{"formula": "C₁₀H₁₂As₂O₈S₂", "sg": "P-1", "xc": "r2SCAN+D3(BJ)", "mass density [g/cm^3]": 2.215, "nearest-neighbor distance averaged over all atoms [Å]": 1.209, "cell parameter a [Å]": 6.692, "lattice constant b [Å]": 7.809, "unit-cell parameter c [Å]": 8.437, "average distance from the As site to the atoms in its nearest-neighbour shell [Å]": 1.899}
{"formula": "A15-type V₃Ge", "case": "+3% uniaxial strain along [110]", "xc": "r²SCAN", "mass density [g/cm^3]": 6.982, "nearest-neighbor distance averaged over all atoms [Å]": 2.429, "shortest Ge–neighbor distance in the first coordination shell [Å]": 2.642, "distance from germanium to the furthest atom in its first coordination sphere [Å]": 2.673, "avg. transverse strain ε_T [%]": -0.997}